Formula	Symmetry	System	Method	Result
NiCuAl	No. 156	biaxially strained by +3.6% in the (10-10) plane	DFT-PBE	DOS(E_F) 0.532 states/eV per atom; Fermi-surface average of v_F 4.974 10⁵ m/s; direction-averaged in-plane stress σ_ip (positive for tension) 6.839 GPa
Ag3Cu3Sn2	Pm	-	DFT-PBE	shortest bond length from Sn to its first coordination sphere 2.786 Å; largest Sn–ligand distance in the first coordination shell 3.091 Å
InGa6AlN8	No. 111	biaxially strained by +2.4% in the (001) plane	DFT-PBE	energy difference ΔE with respect to the unstrained lattice 8.932 meV/atom; direction-averaged in-plane stress σ_ip (positive for tension) 5.102 GPa
YMg2	No. 191	-	DFT-PBE	calculated band gap 0.00 eV